Computed values

We ran r²SCAN+rVV10 on an anatase cell of 8 TiO2 units with 1 Ca and 2 Ta occupying Ti positions (lowest arrangement found, stress-free, space group P1, the ideal anatase cell's axes a ≤ b) (remark: not checked against measurements) and found that its a is 3.781 angstrom, its lattice parameter b is 3.857 angstrom, its c-axis lattice constant is 10.257 angstrom, its V/f.u. is 37.39 Å³ and its maximum deviation of the cell angles from 90° is 0.3 deg.
We ran r²SCAN + Boltzmann transport with a constant relaxation time on SrPtSi in P213 (r2SCAN structure) (remark: this method missed its lab check on Hall coefficients for a constant mean free path) and found that its ordinary Hall coefficient R_0 in the weak-field limit at 295 K (negative for electron-like carriers) is 11.8 ×10⁻¹⁰ m³/C.
We ran RPBE on the isolated Ag adatom on Co(0001) at an A step (square microfacet) and found that its nearest-neighbour distance to Co at the foot of the step is 2.69 angstrom, its atoms-in-molecules (Bader) charge at the step foot is -0.07 e and its magnitude of the Hirshfeld spin moment at the step's foot is 0.01 Bohr magnetons.
When a Ga atom (bonded to 4 O; 3.95 Å from the defect) at an O vacancy holding one H (charge +1; as H on metal; the missing O was bonded to 1 Ga and 2 Zn; nearest metals Zn at 1.9 Å, Zn at 2.1 Å, Ga at 2.1 Å, Zn at 2.8 Å and In at 3.3 Å) in amorphous InGaZnO4 is calculated with r2SCAN (remark: such values missed their lab check; a learned potential made the glass; includes a lasting rearrangement of the glass), the nuclear quadrupole coupling constant C_Q of ⁷¹Ga is -14.2 MHz and the quadrupolar asymmetry parameter η_Q is 0.87.
We ran ωB97M-V//ωB97X-D3(BJ) on formation of the MoCl⁻ product ion from gas-phase MoCl(NH2)⁻ by NH2 loss (remark: not checked against measurements; a ground state's spin is unsure) and found that its ΔE of dissociation at 0 K is 3.37 eV.
We ran optB88-vdW on rev-vdW-DF2 geometries on an ordered monolayer of the amine C18H39N (R-NH2 → RNH2*, R = octadecyl) on (111) face of bare copper (4.55 molecules per nm², 1 per cell) (remark: not checked against measurements) and found that its average reaction energy per adsorbate (uncoated surface and gas as reference, negative = favourable) is -2.65 eV.
We ran r²SCAN on HSE06 geometries on a substitutional B impurity neighboring a C interstitial defect in c-Si (charge 0, spin 1/2, about C2v symmetry, nucleus: C with 1 B at 1.47 Å and 2 Si at 1.87 Å, part of the defect and with the most spin) and found that its Voronoi spin population of the atom is 0.548 electrons.
When gaseous ReI⁺ (sextet, cation of: rhenium monoiodide) is calculated with ωB97X-D3(BJ), the vibrational zero-point energy is 0.016 eV and the harmonic frequency ω_e is 256 cm⁻¹.
When the hcp Ru(0001) / Ta-terminated CuAl2-type Ta2Si(110) junction (listed from the bottom up, matched at 13:4 surface cells, strained by up to 1.8%, each crystal's close-packed rows turned from the last one's by 15°) is calculated with r2SCAN (remark: this method missed its lab check; an idealized interface; a lower structure may exist), the work of adhesion of Ta2Si on Ru is 4.43 J m⁻².
We ran r²SCAN+rVV10 on the reaction SiH4(g) → SiH3* + H* (dissociative adsorption; SiH3 goes to the N atom and H to the In atom) at two bonded surface atoms (bare In and bare N) on clean InN(10-10) surface (1.61 nm² cell) and found that its transition-state Bader charge of the reacting In atom is 1.50 e, its transition-state Bader charge of the reacting N atom is -1.51 e, its transition-state Bader charge of the reacting Si atom is 2.77 e and its transition-state Bader charge of the reacting H atom is -0.69 e.
We ran r²SCAN+rVV10 on butanal adsorbed on β-Si3N4(0001) with 6.0 NH2 and 6.0 NH per nm² (coverage 0.67 per nm², intact) (remark: not checked against measurements; at best metastable, as a reacted form is lower in r2SCAN+rVV10) and found that its binding energy to the surface (negative if bound) is -0.52 eV.
We ran HSE06 on a Ru substitutional on Al in Al7ScN8 in Cm (an ordered alloy, on the 2a site with 4 N neighbours at a mean 1.91 Å, with the pure elements as reservoirs) (remark: a hybrid suits this metal reservoir poorly; not checked against measurements) and found that its defect formation enthalpy with the Fermi energy at midgap is 5.72 eV, its most stable charge state with the Fermi level at midgap is 0.00 e, its formation energy in the +3 charge state with the Fermi level at the valence band maximum is 1.97 eV, its formation energy in the +2 charge state with the Fermi level at the valence band maximum is 2.01 eV, its formation energy in the +1 charge state with the Fermi level at the valence band maximum is 3.08 eV and its formation energy in the 0 charge state with the Fermi level at the valence band maximum is 5.72 eV.
When the reaction EtOH → C2H5O* + H* (by C-H scission; EtOH = ethanol) on bare ruthenium(0001) (1.01 nm² cell, gas at 10 Pa) is calculated with transition-state theory on r²SCAN+rVV10 (remark: this method missed its lab check on sticking probabilities), the Arrhenius parameter E_a for the rate constant from the adsorbed state at 250 °C is 0.43 eV, the lg(A/s⁻¹) for the forward reaction of the adsorbed reactant, T = 250 °C is 12.0, the lg(k/s⁻¹) for the reaction starting from the adsorbed state, 250 °C is 7.9, the log10 of the backward rate constant (s⁻¹) at 250 °C is 4.9 and the log10 of the reactive sticking probability at 250 °C is -0.2.
We ran PBEsol (partly with r²SCAN force constants) + T-matrix and Boltzmann transport on Re on Al's site in alpha-Al2O3 in R-3c (charge +1, 3 unpaired electrons, no free-carrier scattering, averaged over directions) (remark: the same calculation in r2SCAN missed its lab check on dopants that give free carriers; the defect's scattering is probably a little low; leaves out scattering by the defect's spin or reorientation; may not be converged in the phonon mesh) and found that its lattice thermal conductivity (LTC) with 1 × 10^17 defects/cm^3 at T = 300 K is 36.4 W m-1 K-1, its κ_lat(300 K) at a defect concentration of 1×10¹⁸ cm⁻³ is 36.1 W m-1 K-1, its lattice thermal conductivity κ_l (300 K, 1e19 defects/cm³) is 33.6 W m-1 K-1, its κ_L at 300 K with 1 × 10²⁰ defects/cm³ is 24.1 W m-1 K-1 and its κ_L at 300 K with 1 × 10²¹ defects/cm³ is 10.4 W m-1 K-1.
We ran LDA on Hf0.5Zr0.5O2:Ge (Pca2₁, Ge on 6.25% of cation sites) ((001) film at -1% biaxial strain, one quasi-random Hf15Zr15Ge2O64 cell, uniform polarization reversal with oxygen crossing the cation planes, through Pbcm) (remark: the same calculation in r2SCAN+rVV10 missed its lab check; real films switch at far lower fields) and found that its forward-switching intrinsic E_c, from the steepest gradient of the energy–polarization path is 16.0 MV/cm and its intrinsic coercive field from max. dE/dP along the path, backward switching is 16.3 MV/cm.
When a Fe substitutional on Ga neighboring a N vacancy in wurtzite GaN in P63mc (charge 0, spin 2, about Cs symmetry, nucleus: Ga with 3 N at 1.94 Å, 3.08 Å from the atom with the most spin) is calculated with DD-PBE0 on HSE06 geometries, the ⁶⁹Ga quadrupolar coupling constant C_Q is 41.3 MHz and the Voronoi spin population of the atom is 0.015 electrons.
When an O atom (of a hydroxyl; neighbours Ga at 1.85 Å (which has 4 O), Ga at 2.16 Å (5 O); H at 0.985 Å; 0.99 Å from the defect) at an O vacancy holding two H (charge +2; as one H on metal and a hydroxyl; the missing O was bonded to 3 Ga; nearest metals Ga at 1.8 Å, Ga at 1.8 Å, Ga at 2.6 Å, Ga at 3.1 Å and Ga at 3.5 Å) in amorphous Ga2O3 is calculated with HSE06 on r²SCAN geometries (remark: such values missed their lab check; a learned potential made the glass), the C_Q (e²qQ/h) of ¹⁷O is 8.02 MHz and the quadrupolar asymmetry parameter η_Q is 0.31.
When the electron-attachment-induced cleavage of vapor-phase SnOCl into neutral SnO and the atomic chlorine anion is calculated with ωB97M-V//ωB97X-D3(BJ) (remark: not checked against measurements), the thermodynamic threshold energy at 0 K is -1.57 eV.
When regular Zn–O bond near the interface between amorphous InGaZnO4 and amorphous HfO2 on top of it (0.4 Å into the amorphous HfO2 from interface 1, total charge 0, reaction: among the atoms of Zn-O + HF, a step that breaks Ga-O, Ga-O, Zn-O, Zn-O, O-H, Hf-O and Hf-O and forms Zn-O, O-H and Hf-O) is calculated with r²SCAN+rVV10 (remark: one path at one site in one model; not checked against measurements), the energy of the initial state with respect to the neutral site plus free HF is -1.49 eV and the final-state energy, E_FS, with the bare neutral site and HF in the gas phase as the energy zero is -1.64 eV.
When the gas-phase reaction Mo(C6H6)(CO)3 → Mo(C6H6)(CO)2 + CO is calculated with a collision-limit estimate on ωB97M-V//PBE0-D3(BJ) with Lindemann falloff (remark: not checked against measurements), the upper bound on the rate constant as log10(k/s⁻¹), 300 °C, 100 Pa N2 is 0.0.
When vapor-phase NH3 addition to MoOCl4 producing Mo(NH2)(OH)Cl4 is calculated with CCSD(T)//ωB97X-D3(BJ) (remark: not checked against measurements), the heat of reaction ΔH at 298 K is 80.1 kJ mol⁻¹.
When Li on Zn's site in wurtzite ZnO in P63mc (charge -1, no free-carrier scattering, 1e20 defects/cm³) is calculated with r²SCAN + T-matrix and Boltzmann transport (remark: this method missed its lab check on dopants that give free carriers; the longest shear waves are probably too slow), the average mass-only phonon-defect scattering rate at 0.5 THz is 0.0095 ns⁻¹ and the average mass-only phonon-defect scattering rate at 1 THz is 0.13 ns⁻¹.
We ran transition-state theory with Eckart tunneling on ωB97M-V//ωB97X-D3(BJ) on the oxidative addition step from Ru(dmbd)(CO)2 and SiH2Cl2 to Ru(SiH2Cl)(dmbd)Cl(CO)2 (gas phase) (dmbd: 2,3-dimethylbutadiene) (remark: this method missed its lab check on rates; part of the path wasn't followed, so the barrier may be higher; overstated, as the saddle lies below the reactants; may be far slower at low pressure) and found that its log10 of the reaction efficiency k/k_coll at 100 °C in the high-pressure limit is -6.0, its log10 of the reaction efficiency k/k_coll at 200 °C in the high-pressure limit is -6.2, its log10 of the reaction efficiency k/k_coll at 300 °C in the high-pressure limit is -6.3 and its log10 of the reaction efficiency k/k_coll at 400 °C in the high-pressure limit is -6.3.
When an In atom (bonded to 5 O and 1 H; to 5 O without the defect; 2.30 Å from the defect) at an O vacancy holding two H (charge +2; as one H on metal and a hydroxyl; the missing O was bonded to 3 In and 1 Ga; nearest metals Ga at 1.8 Å, In at 2.3 Å, In at 2.3 Å, In at 2.3 Å and In at 3.5 Å) in amorphous mixed oxide of indium, gallium and zinc in the atomic proportions 5:1:3 is calculated with LAK on r²SCAN geometries (remark: such values missed their lab check, which had only other elements; a learned potential made the glass), the QCC C_Q for In-115 is -278 MHz.
When the reaction Ru(tmm)(CO)3 → C7H5O3Ru* + H* (by C-H scission; Ru(tmm)(CO)3 = tricarbonyl(trimethylenemethane)ruthenium) at a full inhibitor layer of bis(dimethylamino)dimethylsilane (bound by SiMe2(NMe2)2 → SiC6H17N2* + ½ H2; 2.0 per nm²) on bare molybdenum(110) (1.54 nm² cell) is calculated with r²SCAN+rVV10 (remark: an unconfirmed saddle; the inhibitors move aside, over an unknown barrier), the r‡(C–H) for the reacting atoms is 1.58 angstrom, the r‡(H–Mo) for the reacting atoms is 1.85 angstrom and the r‡(C–Mo) for the reacting atoms is 3.05 angstrom.
We ran r²SCAN + T-matrix and Boltzmann transport on a substitutional H impurity in diamond (C) (neutral, 1 unpaired electron, H relaxed off the site) (remark: this method missed its lab check; leaves out scattering by the defect's spin or reorientation) and found that its lattice thermal conductivity (LTC) with 1 × 10^17 defects/cm^3 at T = 300 K is 2330 W m-1 K-1, its κ_lat(300 K) at a defect concentration of 1×10¹⁸ cm⁻³ is 2220 W m-1 K-1, its lattice thermal conductivity κ_l (300 K, 1e19 defects/cm³) is 1640 W m-1 K-1 and its κ_L at 300 K with 1 × 10²⁰ defects/cm³ is 702 W m-1 K-1.
When H loss from adsorbed CH3C(CH2)NH2 to give CH2C(CH2)NH2* and H* on β-Mo2N(001) with Mo/N termination is calculated with harmonic transition-state theory on RPBE//rev-vdW-DF2, the log₁₀ of the forward rate constant k_f (s⁻¹) at 200 °C is 7.4, the log₁₀ of the forward rate constant k_f (s⁻¹) at 300 °C is 8.4, the log₁₀ of the forward rate constant k_f (s⁻¹) at 400 °C is 9.1 and the base-10 logarithm of the reactive sticking coefficient at 300 °C is -3.8.
When gaseous PdH⁺ (singlet, cation of: palladium monohydride) is calculated with ωB97X-D3(BJ), the Hirshfeld charge of the palladium atom is 0.91 e and the Hirshfeld charge of the hydrogen atom is 0.09 e.
When the 10 O atoms (those within 4 Å of the defect) at an O vacancy holding one H (charge -1; as H on metal; the missing O was bonded to 1 In, 1 Ga and 1 Zn; nearest metals Ga at 1.8 Å, Zn at 2.1 Å, In at 2.7 Å, In at 3.0 Å and Zn at 3.0 Å) in amorphous mixed oxide of indium, gallium and zinc in the atomic proportions 5:1:6 is calculated with r2SCAN (remark: not checked against measurements; a learned potential made the glass; it may ionize in a larger cell; metals trap two of the electrons, and in HSE06 such forms are almost never as stable as charge +1; includes a lasting rearrangement of the glass; without the cell's charged background, about 0.2 eV higher per unit of positive charge), the mean initial-state chemical shift in O 1s binding energy with respect to the same sites in the defect-free host is 0.06 eV.
We ran r²SCAN + a Boltzmann size-effect model on Pt2CuIn in P4/mmm ((001) top surface, current in that plane and perpendicular to [100], single crystal with fully diffuse surfaces) (remark: not checked against measurements; its bulk resistivity comes from a calculation that missed its lab check) and found that its ρ_film (5 nm, 295 K) is 24.6 μΩ cm, its ρ_film (10 nm, 295 K) is 17.9 μΩ cm and its ρ_film (20 nm, 295 K) is 13.8 μΩ cm.
When an In substitutional on Hf in ZrHfO4 in Cmmm (in the growth that favours it most, with chemical potentials relative to the elements of -2.98 eV for In and -9.21 eV for Hf) is calculated with r²SCAN with HSE06 band edges + a polaron self-interaction correction (remark: the host itself is unstable; the chemical potentials are unsure; not checked against measurements), the formation energy in the 0 charge state with the Fermi level at the valence band maximum is 1.82 eV.
We ran r²SCAN+rVV10 on the removal of one surface atom as GeI(g) on mixed H/I-terminated Ge(111), made from the one-H-per-top-Ge-atom surface by replacing 2.4 H per nm² with I (1.25 nm² cell) (remark: not checked against measurements; an upper bound) and found that its energy cost of removal at the easiest site found, with any ligands abstracted from the surface is 5.13 eV.